PBE+D3(BJ) run on Sn3GeS7Se (P3m1) finished: ΔE_mix vs. P3m1 Sn₄S₇Se and P3m1 Ge₄S₇Se = 22.61 meV atom⁻¹